## gaseous Rh(PF3)4, name: tetrakis(trifluorophosphine)rhodium
binary-encounter-Bethe (BEB) theory on G0W0 levels//ωB97X-D3(BJ) results
remark: not checked against measurements
maximum total electron ionization cross section σ_max: 29.1 Å²
electron impact energy at maximum σ_ion: 104 eV

## (110) surface of GaP, otherwise clean, reaction Ga(C2H5)2* → GaC2H5* + H* + C2H4(g) (β-hydride elimination; the group's β H atom goes to a surface Ga atom that is three or more bonds from its site) at two bonded surface atoms (Ga-H and P-Ga(C2H5)2), in-plane supercell area of 1.25 nm²
transition-state theory on HSE06-D3(BJ)//r²SCAN+rVV10 results
remark: not checked against measurements; the products lie above the transition state
base-10 logarithm of the rate constant in s⁻¹ for crossing the activation barrier at 400 °C: 2.7
base-10 logarithm of the rate constant in s⁻¹ for crossing the activation barrier at 550 °C: 4.5
base-10 logarithm of the rate constant in s⁻¹ for crossing the activation barrier at 700 °C: 5.7

## the reaction Ru(acac)2* + O* → Ru(acac)* + CH3C(O)2CHC(CH3)O* on Ru(10-11), acac: acetylacetonate
optB88-vdW//rev-vdW-DF2 results
remark: the same calculation in rev-vdW-DF2 missed its lab check; the path may rise further; a much lower path may exist; only an estimate, as no saddle converged
activation barrier with respect to the separately adsorbed reactants: 2.19 eV

## wurtzite-phase AlN in which arsenic occupies 2.08% of the anion positions, unstressed, Al48N47As simulation cell, collective (uniform) polarization switching through a layered hexagonal intermediate structure
r²SCAN+rVV10 results
remark: this method missed its lab check; real films switch at far lower fields
intrinsic coercive field for forward switching, from the steepest slope of the energy path: 32.1 MV/cm
homogeneous-switching coercive field from the path's steepest slope, backward: 32.1 MV/cm

## gas-phase dissociation NbCl5(NHMe2) → NbCl5 + HNMe2
B2GP-PLYP-D3(BJ)//ωB97X-D3(BJ) results
remark: not checked against measurements
bond cleavage energy at 0 K: 1.28 eV

## a-In-Zn-O (cation ratio In:Zn = 5:1), In atom (bonded to 6 O; 3.44 Å from the defect) at an O vacancy holding one H (charge +1; as H on metal; the missing O was bonded to 3 In and 1 Zn; nearest metals In at 2.1 Å, In at 2.2 Å, In at 2.6 Å, Zn at 3.3 Å and In at 3.4 Å)
DFT (r2SCAN) results
remark: such values missed their lab check, which had only other elements; a learned potential made the glass
C_Q(¹¹⁵In): 270 MHz
EFG asymmetry parameter η: 0.67

## 2H-MoS2 (P63/mmc), Ti on Mo's site, 2H polytype, at the measured lattice, charge 0, atom: S with 2 Mo at 2.39 Å and 1 Ti at 2.40 Å, 2.4 Å from the defect
DFT (r2SCAN) results
ground-state Bader charge of S: -0.71 e

## interstitial Ag atom in sp²-bonded a-BN, charge q = +1, average of all cells
PBEsol on r²SCAN geometries results
remark: not checked against measurements; the glass is a bond-switching model
energy barrier to migrate 10 Å from the most stable site: 1.38 eV

## substitutional C on the Si site near the SiO2/4H-SiC(11-20) interface, 2.1 Å into the amorphous SiO2 from interface 2, at a site bonded to 4 O, Fermi level at the VBM of 4H-SiC, against graphite and Si
DFT (r2SCAN) results
remark: one site in one model; includes a wider rearrangement of the stack; involves a charge that breaks a bond of the interface's own; not checked against measurements
defect formation energy in charge state -1: 8.46 eV

## cubic Y2O3 (Ia-3), Sb on Y's site, charge -3, spin 1/2, on the Y site with 6 O at a mean 2.28 Å, about C2 symmetry, nucleus: Y with 6 O at 2.18 to 2.37 Å, 3.29 Å from the atom with the most spin, mean of 2 alike
DD-PBE0 on HSE06 geometries results
remark: this charge is never the stable one
net spin within the atom's Voronoi cell: 0.032 electrons

## disilicon dinitride oxide (Si2ON2) (Cmc2_1, No. 36), Cr(Si) defect
hybrid DFT (HSE06) results
remark: this method missed its lab check on levels
zero-phonon line for electron capture in charge state 0: 3.30 eV
lattice relaxation energy for electron capture by the 0 charge state: 1.21 eV
average phonon energy for electron capture in charge state 0: 106 meV
S (Huang–Rhys, lower bound) for e⁻ capture at q = 0: 11.4
configuration-coordinate crossing-point barrier for electron capture by the 0 charge state: 0.91 eV
photoluminescence peak energy for radiative recombination of a conduction-band electron with the defect in charge state 0: 2.10 eV

## a-In-Ga-O (cation ratio In:Ga = 1:1), O atom (of a hydroxyl; neighbours Ga at 1.90 Å (which has 5 O), In at 2.08 Å (5 O); H at 0.966 Å; 0.97 Å from the defect) at interstitial H (charge +1; as a hydroxyl; nearest metals In at 2.5 Å, Ga at 2.5 Å, Ga at 2.7 Å, Ga at 3.1 Å and Ga at 3.1 Å)
LAK with a full core hole on r²SCAN geometries results
remark: such values missed their lab check; a learned potential made the glass; includes a lasting rearrangement of the glass
chemical shift of the O K absorption edge onset vs. the same atom with the defect absent: 1.76 eV
centre-of-gravity shift of the O K-edge absorption spectrum with respect to the same atom in the defect-free cell: 0.91 eV